Task: estimate the r2SCAN+rVV10 result for the band of the skeletal bend at C bonded to three C and Ru (the higher in wavenumber of 2 such; one mode per cell) at the reacting site after the step N-H* + Ru(EtCp)(dmpd) → N-Ru(EtCp)* + Hdmpd (dmpd = 2,4-dimethylpentadienyl) on β-Si3N4(0001) with 6.0 NH2 and 6.0 NH per nm² (1.5 nm² cell) (remark: the product may have lower forms).
Answer: fraction of the band's vibrational character from the assigned motion 41 %

Q: What does r2SCAN+rVV10 give for the band of the bend of CH bonded to two C and Hf (mixed with the C-C stretch of CH bonded to two C and Hf; the 3rd highest in wavenumber of 6 such; 4 modes per cell) at the reacting site before the step O-Hf(C5H5)2Cl* + H2O → O-Hf(C5H5)2(OH)* + HCl (earlier: HfCp2Cl2 binds at O-H and loses Cl as HCl) on hydroxylated α-cristobalite SiO2(101) (single silanols, 4.9 OH/nm²) (1.6 nm² cell)?
A: The fraction of the band's vibrational character from the assigned motion is 80 %.

Q: What does r2SCAN+rVV10 give for the band of the skeletal bend at O bonded to C and two Ru (mixed with the Ru-C stretch of CH2 bonded to O and Ru; one mode per cell) at the reacting site after the step OMe* → H2C=O* + H* (earlier: OMe is adsorbed alone) on clean Ru(0001) (1.0 nm² cell) (remark: the product may have lower forms)?
A: The fraction of the band's vibrational character from the assigned motion is 46 %.

Q: What does r2SCAN+rVV10 give for the band of the up-and-down vibration of H bonded to three Mo (mixed with the in-plane vibration of H bonded to three Mo; 3 modes per cell) at the reacting site after the step SiH2* → SiH* + H* (earlier: SiH4 dissociates at its bond to H, then the fragment gives H to the face) on clean Mo(110) (1.1 nm² cell) (remark: the product may have lower forms)?
A: The fraction of the band's vibrational character from the assigned motion is 75 %.

Q: What does r2SCAN+rVV10 give for the band of the rock of CH2 bonded to C and Zn (mixed with the rock of CH3 bonded to C; one mode per cell) at the reacting site after the step ZnEt2 → ZnEt* + Et* on clean Ir(111) (1.0 nm² cell) (remark: noisy force constants; the product may have lower forms)?
A: The fraction of the band's vibrational character from the assigned motion is 73 %.